| Crystal | Space group | expt. | Method | Result |
|---|---|---|---|---|
| Hf2InC MAX phase | - | density = 11.57 g/cm³ (theoretical density from lattice parameters) | r2SCAN | density 11.46 g/cm³; mean distance to the nearest neighbour 2.481 Å; mean distance from In to its 12 nearest neighbours 3.221 Å |
| W2S3Te | P2/m, monoclinic | - | r2SCAN+D3(BJ) | density 8.276 g/cm³; mean distance to the nearest neighbour 2.453 Å; lattice constant a 5.602 Å; lattice constant b 3.258 Å; lattice constant c 13.02 Å; β of the conventional cell 92.43 ° |
| Mg3CdB8 | P6/mmm | - | r2SCAN | density 3.790 g/cm³; mean distance to the nearest neighbour 2.024 Å; lattice constant a 6.182 Å; lattice constant c 3.598 Å; mean distance from Mg to its 12 nearest neighbours 2.531 Å; mean distance from Cd to its 12 nearest neighbours 2.545 Å |
| Sc2TaV5Ru8 | I4/mmm | - | r2SCAN | density 9.701 g/cm³; mean distance to the nearest neighbour 2.627 Å; lattice constant a 6.107 Å; lattice constant c 12.25 Å; mean distance from V to its 8 nearest neighbours 2.640 Å; mean distance from Ta to its 8 nearest neighbours 2.647 Å |
| Hf8InGaAl2N4 | Imm2, orthorhombic | - | r2SCAN | density 11.34 g/cm³; mean distance to the nearest neighbour 2.408 Å; lattice constant a 3.194 Å; lattice constant b 28.56 Å; lattice constant c 5.528 Å; mean distance from Ga to its 12 nearest neighbours 3.080 Å |
| Hg3Mg6Se4S2Te3 | Cm, monoclinic | - | HSE06 | density 4.895 g/cm³; mean distance to the nearest neighbour 2.589 Å; lattice constant a 7.484 Å; lattice constant b 12.97 Å; lattice constant c 10.56 Å; β of the conventional cell 90.03 ° |
| Sn3PbSSeTe2 | I4mm | - | PBEsol | density 6.704 g/cm³; mean distance to the nearest neighbour 2.922 Å; lattice constant a 6.141 Å; lattice constant c 24.42 Å; mean distance from Pb to its 6 nearest neighbours 3.079 Å; mean distance from Sn to its 6 nearest neighbours 3.064 Å |
| Tl3In5Te4 | P3m1, trigonal | - | r2SCAN | density 7.012 g/cm³; mean distance to the nearest neighbour 3.133 Å; lattice constant a 9.335 Å; lattice constant c 5.327 Å; mean distance from In to its 6 nearest neighbours 3.205 Å; mean distance from Tl to its 6 nearest neighbours 3.327 Å |
| BaSr3TiCoO8 | Amm2, orthorhombic | - | PBEsol | density 5.712 g/cm³; mean distance to the nearest neighbour 2.095 Å; lattice constant a 5.411 Å; lattice constant b 5.398 Å; lattice constant c 12.64 Å; mean distance from Sr to its 9 nearest neighbours 2.648 Å |
| Mn4Ir2Co4NiPdGa4 | I-42m, tetragonal | - | r2SCAN | density 10.47 g/cm³; mean distance to the nearest neighbour 2.514 Å; lattice constant a 5.901 Å; lattice constant c 11.70 Å; mean distance from Ni to its 8 nearest neighbours 2.490 Å; mean distance from Pd to its 8 nearest neighbours 2.583 Å |
| Cs2UI2Br4 | I4/mmm, tetragonal | - | PBEsol | density 4.967 g/cm³; mean distance to the nearest neighbour 3.071 Å; lattice constant a 7.948 Å; lattice constant c 11.40 Å; mean distance from Br to its nearest neighbour 2.739 Å; mean distance from I to its nearest neighbour 2.995 Å |
| InSb3Se2Te4 | Pm | - | HSE06+D3 | density 6.272 g/cm³; mean distance to the nearest neighbour 2.860 Å; lattice constant a 7.207 Å; lattice constant b 4.173 Å; lattice constant c 10.38 Å; β of the conventional cell 103.2 ° |